Fe2Ni5Pd5 in #47, Pmmm-type order, 33% pairs of dissimilar atoms by PET-OMat-S (machine-learned potential) -> energy per atom referenced to the Pmmm-ordered phase with 67% unlike pairs -0.301 meV atom⁻¹